Fe1 Ga1 [R$\bar{3}$m, #166], Al replacing Ga (Al$_{\mathrm{Ga}}$) (site 3 of 3), sublattice concentration 1/13 by PBEsol -> mean density of states in a window of roughly ±0.4 eV centred on E$_F$ 0.753 states/eV per atom, spin polarization P close to the Fermi level -29.79 %, total spin magnetic moment of the cell 22.42 μB, largest atomic spin magnetic moment 2.051 μB